Within r²SCAN ΔSCF on r²SCAN+rVV10 geometries, an F atom (bonded to Mo, and to Hf of the surface; one of 2 alike) of intact adsorbed MoF6 on clean monoclinic HfO2(001) surface (0.95 nm⁻² coverage) (remark: its lab check passed, but had no case like this; the surface is metastable, as it has a lower form; partly dissociated, with a bond stretched by over 18%; at best metastable, as a reacted form is lower; a bond of the surface opens) is found to have an EB(F 1s) (adsorbate-free surface E_vac = 0, calibrated to one experimental line) of 690.93 eV.